DFT results

GGA-PBEsol gives the TiGeO4(1 0 0) surface (#119) (7.4 Å slab) an ionization energy of 7.4 eV.